DFT results

- H2MnPO5 (space group #15), N(O) defect (next to 1 P), 1 in 20: r2SCAN (remark: not the ground state) net spin moment of the cell 15 μB, largest spin moment on one atom 3.454 μB
- ordered Ta0.5Nb0.5Mo (space group #123), W(Mo) defect, 25% W: r2SCAN lattice constant a 3.219 Å, lattice constant c 6.436 Å, mean distance from the doped site to its 8 nearest neighbours 2.790 Å, change in volume per atom 0.218 %
- LaYNiCu (space group Amm2), (010) surface, 5.6 Å film: r2SCAN mean distance to the nearest neighbour 2.731 Å, distance between the film's outermost nuclei 3.872 Å, shortest distance between two atoms 2.559 Å
- AlWO4 (space group #12), Ge(Al) defect, 1 in 6: r²SCAN+rVV10 substitution energy 4.43 eV